| crystal | system | functional | remark | activation energy Ea with respect to the adsorbed reactant state [eV] | transition state energy ETS referenced to the free reactants [eV] | reverse barrier [eV] | overall energy barrier (largest rise from any state to a later one) [eV] |
|---|---|---|---|---|---|---|---|
| amorphous SiO2 with 4.1 F per nm² | etch step (*O)3SiF + HCl(g) → (*O)2SiClF + *OH (HCl breaking the Si-O back bond), at the Si that starts bonded to F at 1.56, O at 1.61, O at 1.62 and O at 1.64 Å, whose 1.64 Å bond breaks, 1.45 nm² cell | HSE06-D3(BJ)//r2SCAN+rVV10 | r2SCAN+rVV10 missed its lab check on barriers; one patch of a glass that a learned potential made; one site of one small amorphous model; the surface is metastable, as it has a lower form | 1.54 | 1.22 | 1.95 | 1.54 |